Calculated properties

Calculations on GaAg2La2 (C2/m) with r2SCAN yield a real part of the dielectric function at 633 nm of -7.0 and an imaginary part of the dielectric function at 633 nm of 15.
With r2SCAN, we obtain for In4PtPdNa2 (Amm2) a real part of the dielectric function at 633 nm of -11 and an imaginary part of the dielectric function at 633 nm of 16.
Calculations on LaYCu4 (Immm) with r2SCAN yield a real part of the dielectric function at 633 nm of -13 and an imaginary part of the dielectric function at 633 nm of 8.0.
With r2SCAN, we obtain for Sn4ZnPt3Sr2 (P-4m2) a real part of the dielectric function at 633 nm of -5.5 and an imaginary part of the dielectric function at 633 nm of 16.
With r2SCAN, we obtain for BiPt2Te (P-6m2) a real part of the dielectric function at 633 nm of -11 and an imaginary part of the dielectric function at 633 nm of 18.
With r2SCAN+rVV10, we obtain for ZrCaSb2 (R3m) a real part of the dielectric function at 633 nm of 5.5 and an imaginary part of the dielectric function at 633 nm of 7.4.
Calculations on Y2PdPt3Al4 (P-4m2) with r2SCAN yield a real part of the dielectric function at 633 nm of -8.9 and an imaginary part of the dielectric function at 633 nm of 14.
With r2SCAN, we obtain for MgRuPtSn (Pmmm) a real part of the dielectric function at 633 nm of 5.4 and an imaginary part of the dielectric function at 633 nm of 22.